DFT results

r²SCAN on PBEsol geometries predicts that a random distribution of Nb on the Al sublattice of cubic nickel monoaluminide in Pm-3m, No. 221 (11.8 per 100 lattice sites, or 24% of the Al sites, begun with parallel moments) (remark: this functional tends to overestimate metals' moments) has a magnetic moment magnitude averaged over atoms of 0.01 μB and a maximum magnitude of the on-site magnetic moment of 0.65 μB.
r²SCAN on PBEsol geometries predicts that randomly placed Cr atoms on Ti sites in TiSi2 in Fddd (11.9 per 100 lattice sites, or 36% of the Ti sites, begun with parallel moments) (remark: this functional tends to overestimate metals' moments) has a magnetic moment magnitude averaged over atoms of 0.10 μB and a maximum magnitude of the on-site magnetic moment of 1.36 μB.
PBEsol predicts that chemical (antisite) disorder in cubic trinickel aluminide in Pm-3m, No. 221 (long-range order parameter 0.49, where 1 is ordered and 0 random, begun with parallel moments) (remark: any ferromagnetism of this host is weak, and may not be real) has a magnetic moment magnitude averaged over atoms of 0.06 μB and a maximum magnitude of the on-site magnetic moment of 0.40 μB.
r²SCAN on PBEsol geometries predicts that a random distribution of Ni on the Si sublattice of cubic trinickel silicide in Pm-3m, No. 221 (5.8 per 100 lattice sites, or 23% of the Si sites, begun with parallel moments) (remark: this functional tends to overestimate metals' moments) has a magnetic moment magnitude averaged over atoms of 0.26 μB and a maximum magnitude of the on-site magnetic moment of 0.91 μB.